Simulation summary

Crystal; Space group; Case; Method; Remark; Result
4H-CSi; P6_3mc, no. 186; defect pair of an arsenic-for-silicon substitution and interstitial hydrogen, k-type Si site, M = 1 μB (q = +1), M = 0 μB (q = 0), metastable structure at q = 0; DD-r2SCAN; "one charge is never the lowest (negative U); such values missed their lab check"; "E_rel (q = +1, from the q = 0 geometry) 0.62 eV; S (q = +1, from the q = 0 geometry) 12; ħω_eff, charge state q = +1, along the +1/0 configuration coordinate 48 meV; E_rel (q = 0, from the q = +1 geometry) 0.63 eV; S (q = 0, from the q = +1 geometry) 11; ħω_eff, charge state q = 0, along the +1/0 configuration coordinate 50 meV"
Ge(100)-(2×1), with one H on each dimer atom; -; "etch step (*Ge)GeI3 → *GeI + GeI2(g) (GeI2 leaving; once the site has reacted with 2 HI), 1.28 nm² cell"; HSE06-D3(BJ)//r2SCAN+rVV10; "its k-points omit Γ, so the gap may be too wide; may include the relief of strain in an etched pit"; "calculated Eg (thin slab with surface states, after the step, any gaseous product desorbed) 1.84 eV; E_HOMO − E_vac of the slab (after the step, any gaseous product desorbed) -5.35 eV; lowest unoccupied orbital energy ε_LUMO of the slab relative to E_vac (post-step, any volatile product removed) -3.51 eV"
reaction 1/3 [CuI]3(g) → Cu(s) + 1/2 I2(g); -; -; CCSD(T) with measured sublimation enthalpies; -; change in enthalpy on reaction, ΔH, at 298 K 0.59 eV
atomic Cl adsorbed on Al-terminated Ni2Al3(10-11); -; -; r2SCAN+rVV10//rev-vdW-DF2; the same calculation in rev-vdW-DF2 missed its lab check on binding energies; "Gibbs free energy change on adsorption (harmonic) at 200 °C and 10 Pa -3.47 eV; Gibbs free energy change on adsorption (harmonic) at 300 °C and 10 Pa -3.27 eV; Gibbs free energy change on adsorption (harmonic) at 400 °C and 10 Pa -3.07 eV"
α-cristobalite SiO2(101) with 4.9 single silanols per nm²; -; reaction O-H* + SiMe(NMe2)3 → O-SiMe(NMe2)2* + HNMe2 (first ligand exchange), 1.63 nm² cell; RPBE//r2SCAN+rVV10; r2SCAN+rVV10 missed its lab check on barriers; "Ea as the largest rise from a minimum to a saddle point 0.94 eV; transition-state energy relative to the separated reactants 1.08 eV; ΔE‡_rev, largest minimum-to-saddle increase 1.50 eV; overall Ea (max. rise from any state to a later state, incl. desorption) 1.08 eV"
a-InZnO (In:Zn = 1:1); -; "O atom (bonded to 3 In and 1 Zn; 2.89 Å from the defect) at interstitial H (charge -1; as H on metal; nearest metals Zn at 1.6 Å, Zn at 1.6 Å, In at 2.9 Å, In at 2.9 Å and In at 3.2 Å)"; DFT (r2SCAN); "such values missed their lab check; a learned potential made the glass; usually not the lowest form at this charge; includes a lasting rearrangement of the glass"; "¹⁷O quadrupole coupling constant (C_Q) 1.70 MHz; asymmetry parameter of the nuclear quadrupole interaction 0.88"
a-GaZnO (Ga:Zn = 5:1); -; "O atom (bonded to 3 Ga; 2.88 Å from the defect) at interstitial H (charge +1; as a hydroxyl; nearest metals Ga at 2.3 Å, Ga at 2.4 Å, Ga at 2.5 Å, Ga at 2.6 Å and Ga at 3.4 Å)"; DFT (r2SCAN); "not checked against measurements; a learned potential made the glass; includes a lasting rearrangement of the glass; without the cell's charged background, about 0.2 eV higher per unit of positive charge; with the core hole its sign may differ"; "O 1s XPS binding energy shift (initial-state approximation) referenced to the mean of all O sites in the defect-free film 0.22 eV; initial-state O 1s core-level binding energy shift relative to the same atom in the defect-free structure -0.03 eV"
a-InZnO (In:Zn = 1:5); -; "O atom (bonded to 1 In and 2 Zn; to 1 In and 3 Zn without the defect; 3.05 Å from the defect) at an O vacancy holding one H (charge +1; as H on metal; the missing O was bonded to 1 In and 3 Zn; nearest metals In at 2.0 Å, Zn at 2.1 Å, Zn at 2.3 Å, Zn at 3.1 Å and Zn at 3.2 Å)"; HSE06 on r2SCAN geometries; "such values missed their lab check; a learned potential made the glass"; ¹⁷O quadrupole coupling constant (C_Q) 5.27 MHz
amorphous In-Zn oxide (In:Zn = 5:1); -; O atom (bonded to 4 In at 2.10 to 2.27 Å), defect-free, quenched sample 4; LAK on r2SCAN geometries; "such values missed their lab check; a learned potential made the glass"; ¹⁷O quadrupole coupling constant (C_Q) 2.29 MHz
HfSiO4 glass; -; reaction Si-O + NH3 → Si-NH2 + H-O of one molecule with one Si-O bond, Si–O scission at a site chosen as representative, 1.59 Å bond, target Si bound to 4 O, leaving-group O shared by 1 Si and 1 Hf with a bridging angle of 157°; r2SCAN on r2SCAN+rVV10 geometries; "not checked against measurements; a learned potential made the glass; other bonds change too; the search is unsure in glasses with a metal"; insertion energy of the intact molecule from the gas phase to a site beside the bond in the empty glass -1.47 eV
GaP:Si (F-43m, N_Si = 7.7×10²⁰ cm⁻³, 3.12% of Ga sites); -; neutral dopants arranged periodically, fixed undoped r2SCAN cell, without spin-orbit interaction; DFT (r2SCAN); the same calculation in HSE06 missed its lab check; calculated change in the gap between the host-like VBM and CBM on doping -0.053 eV
dissociation of adsorbed HCOOH into adsorbed CHOH and O on Ir(211) at an EtCp precoverage of 1.6 nm⁻²; -; supercell area of 1.82 nm²; optB88-vdW//rev-vdW-DF2; the same calculation in rev-vdW-DF2 missed its lab check on clean surfaces' barriers; "barrier height from the adsorbed reactant to the transition state 0.65 eV; Ea of the reverse step, with the products adsorbed apart as the reference 1.33 eV"
amorphous mixed oxide of indium, gallium and zinc in the atomic proportions 3:2:1; -; "O atom (neighbours Ga at 1.91 Å (which has 4 O), In at 2.05 Å (5 O), In at 2.14 Å (5 O); 2.52 Å from the defect) at an O vacancy holding one H (charge -1; as H on metal; the missing O was bonded to 2 In, 1 Ga and 1 Zn; nearest metals Ga at 1.9 Å, Zn at 2.1 Å, In at 2.2 Å, In at 2.4 Å and In at 3.6 Å)"; DFT (r2SCAN); "such values missed their lab check; a learned potential made the glass; it may ionize in a larger cell; metals trap two of the electrons, and in HSE06 such forms are almost never as stable as charge +1"; "¹⁷O quadrupole coupling constant (C_Q) 3.50 MHz; asymmetry parameter of the nuclear quadrupole interaction 0.44"
bixbyite In2O3; Ia-3, no. 206; defect pair of a titanium-for-indium substitution and a zinc-for-indium substitution, q = 0, In sites with In–O = 2.18 Å (×6) and In–O = 2.13–2.23 Å (×6), respectively; DFT (r2SCAN); such values missed their lab check; "oxygen 1s initial-state core-level shift (CLS) in binding energy with respect to the pristine crystal, for the one atom with the lower value among 2 inequivalent types 3.6 Å from the center of the defect -0.28 eV; initial-state ΔEB(O 1s) w.r.t. perfect crystal (one atom at r = 3.6 Å from defect center, higher-valued of 2 site types at this r) -0.12 eV; initial-state shift in O 1s core-electron binding energy (ΔCEBE) from its perfect-crystal value, for a single atom 3.7 Å from the defect center -0.11 eV; initial-state shift in O 1s core-electron binding energy (ΔCEBE) from its perfect-crystal value, for a single atom 4.3 Å from the defect center 0.12 eV; initial-state shift in O 1s core-electron binding energy (ΔCEBE) from its perfect-crystal value, for a single atom 4.5 Å from the defect center 0.14 eV"
shorted metal-ferroelectric-metal structure of Pca2_1 Hf0.5Zr0.5O2(001) with Mo(110) as top and bottom electrodes; -; 8 cation planes, ordered alloy, bcc Mo strained to fit the film, single-domain abrupt model, P vs cubic fluorite, top-interface electrode layer of Ta instead of Mo, P↓ away from the top; r2SCAN+rVV10; not checked against measurements; Ez in the film (+z along the out-of-plane polarization) 1.1 MV/cm
aqueous cleavage of the Si-O bond of Si(C(CH3)3)(OH)2-OSiH3 (a cluster model of a low-k film or a silane's monolayer) by HF2⁻; -; plus 3 explicit H2O, etchant conc. 1 M, proceeding associatively; ωB97M-V/SMD//B3LYP-D4; this method missed its lab check; "largest free energy barrier at 25 °C measured from the reactants or any preceding minimum 70.8 kJ mol⁻¹; log₁₀(k_TST/s⁻¹) per bond (25 °C, [etchant] = 1 M) 0.4; dilute-limit log k at 25 °C (k = second-order Eyring rate constant per bond in M⁻¹ s⁻¹) 0.4"
intermediate in the aqueous cleavage of the Si-C bond of Si(OH)2-CH2 in the ring Si(OH)2CH2(SiH2CH2) (a cluster model of SiC or SiCO) by F⁻; -; "3 further explicit waters, etchant at 1 mol/L, associative path; at this point: adduct"; ωB97M-V/SMD//B3LYP-D4; -; "WBI(Si–C_leaving) 0.65; intrinsic atomic orbital (IAO) charge on the Si center 1.69 e; IAO partial charge of the leaving carbon atom -1.12 e; Si-F Wiberg bond order (new bond) 0.40"
interstitial N atom in the vicinity of the a-SiO2/a-InGaZnO4 interface; -; 1.8 Å into the amorphous InGaZnO4 from interface 2, bonded to 1 Ga + 2 O at charge +3, bonded to 1 In + 1 O + 1 Si + 1 Zn at charge -1; HISS; "one site in one model; includes a wider rearrangement of the stack; its depth differs with its charge; the same calculation in HSE06 missed its lab check"; effective correlation energy U_eff at charge state 0 1.54 eV
(10-10) face of AlN with all outermost Al singly NH2-terminated and all outermost N singly H-terminated; -; "reaction N-AlMe(OiPr)* + NH2 → N-Al(OiPr)(CH2)* + NH3 (hydrogen abstraction by a radical; following N-H* + AlMe2(OiPr) → N-AlMe(OiPr)* + CH4; the grafted Al is bonded to one N and one NH2 of the surface), cell area 0.93 nm²"; r2SCAN+rVV10; not checked against measurements; E_act (adsorbed reactants → TS) 0.36 eV
α-Al2O3; R-3c, no. 167; defect pair of a carbon-for-aluminum substitution and a zinc-for-aluminum substitution, charge +3, spin 3/2, about C3 symmetry, nucleus: Al with 6 O at 1.81 to 2.03 Å, 1.93 Å from the atom with the most spin, mean of 3 alike; r2SCAN on HSE06 geometries; "a state with opposed spins is lower; the ground state is unsure; the isotropic part lacks core polarization"; "isotropic component of the aluminum-27 hyperfine interaction -6.81 MHz; ²⁷Al dipolar hyperfine coupling b (A∥ = a_iso + 2b) 0.31 MHz"
the reaction Ta(CH3)3Cl2* → Ta(CH3)3Cl* + Cl* on Al-terminated Al3Ta(110) precovered with 5.0 C2H5 per nm²; -; 1.4 nm² cell; RPBE//rev-vdW-DF2; "the barrier may be too high, as the path starts above the reactants' lowest state; the layer rearranges into a higher form than its reference, and a lower one may exist"; transition-state level on the energy profile, with the gas-phase reactant as zero 2.01 eV
wurtzite Al0.75Sc0.25N co-doped with 2.08% C and 2.08% O on the anion sublattice; -; fully relaxed, single Al36Sc12CN46O SQS; r2SCAN+rVV10; -; mean wurtzite internal parameter u 0.3939
Ga2O3 in the amorphous phase; -; "O atom (neighbours Ga at 1.91 Å (which has 5 O), Ga at 1.96 Å (5 O), Ga at 1.99 Å (5 O); 2.78 Å from the defect) at interstitial H (charge -1; as H on metal; nearest metals Ga at 1.5 Å, Ga at 2.5 Å, Ga at 2.8 Å, Ga at 3.0 Å and Ga at 3.2 Å)"; r2SCAN ΔSCF; "not checked against measurements; a learned potential made the glass; usually not the lowest form at this charge; includes a lasting rearrangement of the glass; without the cell's charged background, about 0.2 eV higher per unit of positive charge"; O 1s core-level shift (CLS) from the mean O binding energy in the pristine film -0.93 eV
substitutional Mg on the Ir site in amorphous Ir45Ta55; -; mean value over the sites sampled; RPBE on r2SCAN geometries; "not checked against measurements; a learned potential made the glass; only 1 site gave a value; sites were chosen for an easy hop of the host's atom"; activation barrier for a jump into an adjacent vacant Ir site 0.75 eV